| compound | symmetry | case | theory | remark | result |
|---|---|---|---|---|---|
| CuHg2AlTe4 | I-42m | - | HLE17 | - | CBM effective mass 0.07 m0 |
| PbB₂SiO₆ | R3̄ | - | r²SCAN+rVV10 | - | mean atomic volume 10.3 Å³ per atom |
| GaAl₄As₂Bi₃ | I4̄m2 | at the lattice parameters of GaAl₄As₂Sb₃ | r2SCAN | - | computed band gap 0.62 eV |
| CsSnO6I | P312 | - | HSE06 | - | computed band gap 4.27 eV |
| ZrSiC₂ | R3m | - | r²SCAN+SOC | - | mean atomic volume 13.3 Å³ per atom |
| Cs3TlF4 | R3m | +2% biaxial strain in the (0001) plane | PBEsol | - | computed band gap 4.03 eV |
| SrGeS₂ | R3̄m | - | PBEsol | - | harmonic average of the effective mass of holes over crystal directions 0.486 m0; polycrystalline shear modulus in the Voigt-Reuss-Hill approximation 36.67 GPa; aggregate Young's modulus Y (VRH) 91.75 GPa; C11 104.3 GPa; C12 29.59 GPa |
| As3PSe6 | Pm | - | PET-OMat-S+D3(BJ) (machine-learned potential) | - | mean atomic volume 22.7 Å³ per atom |
| In3Al3As5Sb | Cm | - | r2SCAN | - | mean atomic volume 26.5 Å³ per atom |
| Pb₂CaSbBr₂Cl | P4/mmm | - | WC | - | density of electronic states g(E) within roughly 0.2 eV on either side of the Fermi level 0.136 states/eV per atom |
| Zr₃C₂ | R3̄m | at the lattice parameters of Ta₃C₂ | r²SCAN+rVV10 | - | computed band gap 0.00 eV |
| MgCu2HfTe4 | I-42m | - | HSE06 | doubtful | harmonic average of the effective mass of holes over crystal directions 0.892 m0 |
| Ag₂InSnSb₂ | R3m | ε_[0001] = -1.5%, uniaxial | PBEsol | without LO-TO splitting | top zone-centre optical mode 140 cm^-1 |
| CdZn4O5 | C2/m | on the lattice of MgZn4O5 | PBEsol+D3(BJ) | - | computed smallest direct gap 1.064 eV |
| ScAlPAs | P4̄m2 | - | PBEsol | without LO-TO splitting | top zone-centre optical mode 403 cm^-1 |
| SnGe₂STe₂ | P3m1 | - | r2SCAN | - | lowest Γ-point phonon frequency excluding acoustic modes (imaginary reported as negative) 46.63 cm^-1 |
| BeSO₄ | I4̄ | under 4.5 GPa pressure | PBE0@PBE | - | computed smallest direct gap 10.65 eV |
| Ti2Zn | P63/mmc | on the lattice of Ti2Al | PBEsol | - | ρ_0λ within the basal plane 12.52 10⁻¹⁶ Ω m²; ρλ along the c-axis 5.777 10⁻¹⁶ Ω m² |
| Re3Si4 | I4/mmm | at 16 GPa | PBEsol | - | mean atomic volume 12.3 Å³ per atom |
| SrCuGe | P6₃/mmc | - | BEEF-vdW | - | ΔE_f -0.42 eV/atom |
| Y₂LaCu | P4mm | - | HSE06 | - | lowest Γ-point phonon frequency excluding acoustic modes (imaginary reported as negative) 68.57 cm^-1 |
| KGeSb | P3m1 | - | PBEsol | - | C44 15.68 GPa; Hill-averaged Poisson ratio 0.257; longitudinal wave speed c_L in a polycrystal 3.495 km s⁻¹; transverse sound velocity v_t of the polycrystalline aggregate 1.998 km s⁻¹; θ_D^el 210.6 K |
| Cs₂SnH₆ | Fm3̄m | - | PBEsol | - | ΔE_f -0.08 eV/atom |
| Zr2AgAl | P4/mmm | +1.5% uniaxial strain along [110] | AM05 | - | mean atomic volume 18.9 Å³ per atom |